Calculated properties

Formula, Symmetry, Functional, net spin moment [μB/atom]
Ba2Ti2NF9, P2/c, r2SCANh, 0.0
Ni₄TiHf₃Ge₄, "Pm, No. 6", r2SCAN, 0.0